Task: estimate the r²SCAN+rVV10 result for a rearranged form of hydroxylated tetragonal SrTiO3(001), SrO-ended, with OH that bridge two Sr and lattice OH, after adsorbing 3.3 HF per nm² (1.21 nm² cell) (remark: from a provisional projection).
Answer: mean ICOHP per H–O bond, added H with 1 O neighbours -8.98 eV and ⟨ICOBI⟩(H–O), added H, CN_O = 1 0.71

Task: estimate the ωB97M-V/SMD//B3LYP-D4 result for the reaction of H3O⁺(aq) with the SiBN model cluster SiF3-NHBH2 that hydrolyzes the Si–N bond (explicit solvation by 3 further H2O, 1 mol dm⁻³ etchant, by an associative mechanism) (remark: this method missed its lab check; probably too high, as the hydronium must stay beside the bond).
Answer: Gibbs free energy of the reactant complex relative to the separated reactants at 25 °C 36.0 kJ/mol, activation free energy from the separated reactants to the first transition state (Si–O bond formation) at 25 °C 53.9 kJ/mol, G_rel of the 1st intermediate (adduct, T = 25 °C, referenced to separated reactants) 52.3 kJ/mol, free energy of the second transition state (formation of the Si–O bond) relative to the isolated reactants at 25 °C 88.4 kJ/mol, G(INT2, adduct) − G(separated reactants) at 25 °C 72.0 kJ/mol and G(TS3, H transfer) − G(isolated reactants) at 25 °C 78.0 kJ/mol

Task: estimate the PBEsol result for the band of the antisymmetric deformation of CH3 bonded to Si (6 modes per cell) at the reacting site after the step O-H* + SiMe3(NMe2) → O-SiMe3* + HNMe2 on (0001) surface of β-Si3N4 bearing 6.0 OH and 6.0 NH per square nanometer (1.5 nm² per periodic cell) (remark: not checked against measurements; the product may have lower forms; rough, from few k-points).
Answer: IR intensity per cell summed over both in-plane directions 12 km/mol

Q: What does r²SCAN on HSE06 geometries give for a C–Ba defect pair (C_O–Ba_Hf) in monoclinic HfO2 (charge +1, spin 1/2, on the O site with 3 Hf at a mean 2.08 Å, about C1 symmetry, nucleus: O with 1 C at 1.42 Å and 3 Hf at 2.21 to 2.35 Å, 1.42 Å from the atom with the most spin) (remark: this charge is never the stable one; in a test radical the isotropic part was over 25% off the all-electron value)?
A: The isotropic part of the ¹⁷O hyperfine tensor is -23.0 MHz and the anisotropic ¹⁷O hyperfine coupling constant b (A∥ = a + 2b) is -13.6 MHz.

Q: What does r²SCAN ΔSCF give for a Si–B defect pair (Si_C–B_C) in 4H-SiC (space group P6_3mc, no. 186) (4H polytype, charge +1, on the C site with 4 Si at 1.89 Å, atom: C with 4 Si at 1.89 to 1.91 Å, 3.3 Å from the defect) (remark: such values missed their lab check)?
A: The C 1s core-level shift relative to the same site in the perfect crystal is 0.50 eV, the C 1s core-level shift with respect to the site-averaged pristine bulk value is 0.53 eV, the C 1s BE shift due to initial-state effects, relative to the same lattice site in the pristine bulk is 0.66 eV and the final-state contribution to the C 1s core-level shift relative to the same site in the perfect crystal is -0.16 eV.

Task: estimate the RPBE result for a 5-atom Zn cluster on bare NiAl(110) (unreacted with the surface) (remark: the same calculation in r2SCAN+rVV10 missed its lab check; the flat form isn't level).
Answer: E_upright/heaped − E_flat 0.57 eV

Q: What does ωB97X-D3(BJ) give for the transition state of the gas-phase protolysis MoH2Cp2 + CH3CH(CH3)OH → MoH(CH3CH(CH3)O)Cp2 + H2 (singlet PES)?
A: The imaginary frequency magnitude is 1228 cm^-1, the length of the additional Mo-H bond between the two reactants is 2.42 Å, the MBO(Mo–H) for the additional bond between reactants 1 and 2 is 0.14 and the sum of Hirshfeld atomic charges Σq over the fragment from reactant 1 is 0.32 e.

Task: estimate the LAK on r²SCAN geometries result for an O atom (bonded to 2 In and 1 Zn; 3.76 Å from the defect) at an O vacancy (charge 0; the missing O was bonded to 2 In and 1 Ga; nearest metals Ga at 1.5 Å, In at 1.6 Å, In at 2.3 Å, In at 3.2 Å and In at 3.5 Å) in amorphous 10:1:1 indium-gallium-zinc oxide (remark: such values missed their lab check; a learned potential made the glass).
Answer: C_Q(¹⁷O) 3.61 MHz

Task: estimate the HSE06 result for a vacancy–vacancy defect pair (Va_Ge–Va_Ge) in diamond-cubic Ge (space group Fd-3m, no. 227) (spin-polarized, total moment 1 μB at charge state -1 and 2 μB at charge state -2) (remark: the spin is unsure; a lower electronic state was found; less sure for a partly filled level; depends on the cell's size; such energies were too low in their lab check).
Answer: vertical photoluminescence energy for electron capture at charge -1 0.45 eV, Franck-Condon photoionization energy for electron release from charge -2 0.50 eV, Eem for hole capture at q = -2 (vertical, if radiative) 0.29 eV and vertical hole photoionization energy of the defect in charge state -1 0.34 eV

Task: estimate the LDA + Kubo-Greenwood on PBEsol geometries result for a-Al3V (melt-quench structure, initially aligned spins, no thermal disorder) (remark: the same calculation in PBEsol missed its lab check on glasses; a learned potential made the glass).
Answer: ρ0 of the parallel-spin channel alone, relative to the starting moments 330 uOhm cm and ρ0 of the antiparallel-spin channel alone, relative to the starting moments 330 uOhm cm

Q: What does harmonic transition-state theory on RPBE//rev-vdW-DF2 give for the reaction CHCCHCHCHO* → CHCCHCHCO* + H* on Pt(111)?
A: The log10 of the forward rate coefficient in s⁻¹ at 200 °C is 10.9, the log10 of the forward rate coefficient in s⁻¹ at 300 °C is 11.3, the log10 of the forward rate coefficient in s⁻¹ at 400 °C is 11.6, the log10 of the backward rate constant in site⁻¹ s⁻¹ at 300 °C and unit coverages is 3.0 and the log10 of the reactive uptake coefficient per gas-surface collision at T = 300 °C is 0.0.

Q: What does r2SCAN give for O interstitial near the amorphous HfO2/amorphous SiO2 interface (amorphous HfO2 layer, 5.3 Å away from interface 1, bonded to 2 oxygen when the charge is +2 and to 3 hafnium when it is -2) (remark: one site in one model; the glass itself may hold the carrier; the defect moves or rebonds away from this site; not converged with the cell's size; the same calculation in HSE06 missed its lab check)?
A: The +2/0 trap level above the valence band edge of amorphous HfO2 is 0.36 eV and the 0/-2 trap level above the valence band edge of amorphous HfO2 is 0.98 eV.